Ga5PAsSb3 (#160) by r²SCAN (remark: without LO-TO splitting) → ω_max(Γ) 349 cm^-1
scandium indium gallium nitride ScIn2GaN4 (#156) by r²SCAN (remark: without LO-TO splitting) → ω_max(Γ) 685 cm^-1
Li2SiN2 (I4/mmm) by AM05 → lowest zone-centre optic mode frequency (negative when imaginary) 219.6 cm^-1
EuAgSeF (#129), +2% uniaxial strain along [110] by r2SCAN+SOC → magnetization M 1.7 μB per atom
ZrTiOSe (#187) by PBEsol → incompressibility 157 GPa
Y2Rh4AlGa3 intermetallic (#38) by PBEsol (remark: without LO-TO splitting) → ω_max(Γ) 363 cm^-1
calcium cadmium antimonide CaCd2Sb2 (#164), at 8 GPa by BEEF-vdW → calculated bandgap 0.4 eV
hafnium platinum sulfide HfPt2S6 (#148) by rVV10 → lowest zone-centre optic mode frequency (negative when imaginary) -38.43 cm^-1
ScCu2Au2Sn (Imm2) by optB88-vdW → DOS within ~0.4 eV of EF 0.535 states/eV per atom
rubidium potassium hydride Rb3KH4 (#221) by PET-OMAD-S (machine-learned potential) → atomic volume 25 A^3/atom
Pt2Co3 intermetallic (#166) by MACE-MPA-0 (machine-learned potential) → atomic volume 13 A^3/atom
yttrium zirconium tantalum arsenide Y2ZrTaAs2 (#71) by LAK (remark: doubtful: it includes the strain energy of another functional's geometry) → enthalpy of mixing ΔH_mix from the I4/mmm end members YZrAs and YTaAs 18.38 meV per atom